Calculated properties

Compound, Symmetry, System, Theory, Remark, Result
Zr3GeO8, I-42m, "+2.4% biaxial strain in the (001) plane, other dimensions held", PBEsol, -, ⟨d_NN⟩ 1.972 Å; shortest O–neighbor distance in the first coordination shell 1.804 Å; largest O–ligand distance in the first coordination shell 2.188 Å
Hf3Se7TaTe, P3m1, "+3% uniaxial strain along [0001], other dimensions held", rVV10, -, ⟨d_NN⟩ 2.709 Å; shortest Se–neighbor distance in the first coordination shell 2.673 Å; largest Se–ligand distance in the first coordination shell 2.702 Å
Ba2GaO6Sb, P4/mmm, on the lattice of Ba2InSbO6, PBEsol, -, ⟨d_NN⟩ 2.192 Å; mean bond length between the Ga site and its 6 nearest neighbours 2.116 Å
Fe4Ni7Pt5, P-4m2, +1.5% shear strain between [100] and [001], PBEsol, -, ⟨d_NN⟩ 2.547 Å; shortest Ni–neighbor distance in the first coordination shell 2.538 Å; largest Ni–ligand distance in the first coordination shell 2.696 Å
CTa, P-6m2, on the lattice of TaN, PBEsol, -, ⟨d_NN⟩ 2.218 Å; mean bond length between the C site and its 6 nearest neighbours 2.218 Å
MnPbSe2, I4_1/amd, on the lattice of CaMnSe2, PBE, -, ⟨d_NN⟩ 2.768 Å; mean bond length between the Pb site and its 6 nearest neighbours 3.022 Å
CuS2Sb, Pmn2_1, on the lattice of CuSbSe2, PBE+D3(BJ), -, ⟨d_NN⟩ 2.389 Å; average distance from the S site to its first coordination shell 2.559 Å
ordered SnS1.25Se0.75, -, "nanosheet, +1% uniaxial strain in its plane, at right angles to a shortest lattice vector", LDA, -, ⟨d_NN⟩ 2.585 Å; vertical height h between the lowest and highest atoms 3.050 Å; shortest Sn–neighbor distance in the first coordination shell 2.552 Å; largest Sn–ligand distance in the first coordination shell 2.674 Å; in-plane lateral strain -0.236 %
CrI3, -, "nanosheet, +1.5% biaxial strain in its plane", PBEsol, -, ⟨d_NN⟩ 2.699 Å; vertical height h between the lowest and highest atoms 3.060 Å; shortest Cr–neighbor distance in the first coordination shell 2.699 Å; largest Cr–ligand distance in the first coordination shell 2.699 Å
AuCl, P63mc, -, PBEsol, doubtful, ⟨d_NN⟩ 2.335 Å
ordered Sn0.25Ge0.75Se, Pm, +3.38% shear strain between [010] and [001], rev-vdW-DF2, -, ⟨d_NN⟩ 2.613 Å; shortest Se–neighbor distance in the first coordination shell 2.561 Å; largest Se–ligand distance in the first coordination shell 2.800 Å
Ge2Ru, Fm-3m, on the lattice of RuCu2, PBEsol, -, ⟨d_NN⟩ 2.447 Å; mean bond length between the Ge site and its 4 nearest neighbours 2.447 Å
AgORb, P4/nmm, on the lattice of RbKO, PBEsol, -, ⟨d_NN⟩ 2.202 Å; average distance from the Ag site to its first coordination shell 1.974 Å
Cd4ZnHgTe6, Pm, "+2.25% uniaxial strain along [010], other dimensions held", r2SCAN, -, ⟨d_NN⟩ 2.793 Å; shortest Te–neighbor distance in the first coordination shell 2.670 Å; largest Te–ligand distance in the first coordination shell 2.883 Å
RuRh3Co2, C2/m, "+2.4% biaxial strain in the (001) plane, other dimensions held", PBEsol, -, ⟨d_NN⟩ 2.604 Å; shortest Ru–neighbor distance in the first coordination shell 2.591 Å; largest Ru–ligand distance in the first coordination shell 2.697 Å
ordered In0.625Ga0.375Te0.375Se0.625, Cm, "-3% uniaxial strain along [010], other dimensions held", PBE+D3(BJ), -, ⟨d_NN⟩ 2.600 Å; shortest Te–neighbor distance in the first coordination shell 2.648 Å; largest Te–ligand distance in the first coordination shell 2.807 Å
CLi, P6_3/mmc, -, PBEsol, doubtful, ⟨d_NN⟩ 1.961 Å; a 3.594 Å; length of lattice vector c 3.921 Å; shortest Li nearest-neighbor distance 1.961 Å
NNbTa, Cm, "+1.6% uniaxial strain along [100], other dimensions held", r2SCAN, -, ⟨d_NN⟩ 2.161 Å; shortest Ta–neighbor distance in the first coordination shell 2.151 Å; largest Ta–ligand distance in the first coordination shell 2.180 Å
Co3La2, Cmce, "+2.4% uniaxial strain along [001], other dimensions held", PBEsol, -, ⟨d_NN⟩ 2.585 Å; shortest Co–neighbor distance in the first coordination shell 2.355 Å; largest Co–ligand distance in the first coordination shell 2.430 Å
Al2O6YYb, P-3m1, +3.6% shear strain between [1-100] and [0001], PBEsol, -, ⟨d_NN⟩ 1.923 Å; shortest Y–neighbor distance in the first coordination shell 2.221 Å; largest Y–ligand distance in the first coordination shell 2.254 Å
Au4In3Sn, Pmm2, "-3.6% uniaxial strain along [001], other dimensions held", PBE, -, ⟨d_NN⟩ 2.766 Å; shortest Au–neighbor distance in the first coordination shell 2.756 Å; largest Au–ligand distance in the first coordination shell 3.094 Å
LiBiI4, Imma, "+1% biaxial strain in the (001) plane, other dimensions held", r2SCAN, -, ⟨d_NN⟩ 3.056 Å; shortest Bi–neighbor distance in the first coordination shell 3.067 Å; largest Bi–ligand distance in the first coordination shell 3.129 Å
GaCrP, P-62m, on the lattice of TiCrP, PBEsol, -, ⟨d_NN⟩ 2.383 Å; mean bond length between the Ga site and its 11 nearest neighbours 2.622 Å
Ti2SiGe, Pmmm, +3.38% shear strain between [001] and [010], PBEsol, -, ⟨d_NN⟩ 2.615 Å; shortest Ti–neighbor distance in the first coordination shell 2.615 Å; largest Ti–ligand distance in the first coordination shell 2.924 Å